Computed values

LaVAs3 (Pbcm); r²SCAN; 5d orbital population per La atom (occupied states): 2.1; 4f orbital population per La atom (occupied states): 0.2; band center ε_4f − E_F of occupied La states: -1.92 eV; 3d orbital population per V atom (occupied states): 3.9; band center ε_3d − E_F of occupied V states: -1.97 eV; 4s orbital population per As atom (occupied states): 1.6
C14H15AlBCl4NO2 (P-1); r2SCAN+rVV10; 2p orbital population per N atom (occupied states): 2.8; VBM-referenced center of mass of the occupied N 2p partial DOS: -7.53 eV; 1s orbital population per H atom (occupied states): 0.6; VBM-referenced center of mass of the occupied H 1s partial DOS: -5.74 eV; 3p orbital population per Al atom (occupied states): 0.8; VBM-referenced center of mass of the occupied Al 3p partial DOS: -3.53 eV
BaRuIrGe2 (I-4m2); r²SCAN; 4s orbital population per Ge atom (occupied states): 1.5; band center ε_4s − E_F of occupied Ge states: -8.90 eV; 4p orbital population per Ge atom (occupied states): 3.0; band center ε_4p − E_F of occupied Ge states: -3.23 eV
TlMnGeSe3 (P2_1/m); r2SCAN+rVV10; 6s orbital population per Tl atom (occupied states): 1.9; band center ε_6s − E_F of occupied Tl states: -5.27 eV; 6p orbital population per Tl atom (occupied states): 1.0; 3d orbital population per Mn atom (occupied states): 5.3; band center ε_3d − E_F of occupied Mn states: -3.43 eV; 4s orbital population per Ge atom (occupied states): 1.5
ScMoRh6 (P4/mmm); r²SCAN; 3d orbital population per Sc atom (occupied states): 1.8; band center ε_3d − E_F of occupied Sc states: -2.57 eV; 4d orbital population per Mo atom (occupied states): 5.0; band center ε_4d − E_F of occupied Mo states: -3.22 eV; 4d orbital population per Rh atom (occupied states): 8.2; band center ε_4d − E_F of occupied Rh states: -2.87 eV
Zr2TiAuN (P4/mmm); r²SCAN; 4d orbital population per Zr atom (occupied states): 2.9; band center ε_4d − E_F of occupied Zr states: -2.44 eV; 3d orbital population per Ti atom (occupied states): 2.8; band center ε_3d − E_F of occupied Ti states: -1.81 eV; 5d orbital population per Au atom (occupied states): 9.5; band center ε_5d − E_F of occupied Au states: -5.01 eV
Zr3PtGa3 (C2/m); r²SCAN; 4p orbital population per Ga atom (occupied states): 2.4; band center ε_4p − E_F of occupied Ga states: -2.68 eV
Ti5MoZn4 (P4/mmm); r²SCAN; 3d orbital population per Ti atom (occupied states): 3.1; band center ε_3d − E_F of occupied Ti states: -1.49 eV; 4d orbital population per Mo atom (occupied states): 5.6; band center ε_4d − E_F of occupied Mo states: -1.79 eV; 3d orbital population per Zn atom (occupied states): 9.9; band center ε_3d − E_F of occupied Zn states: -7.30 eV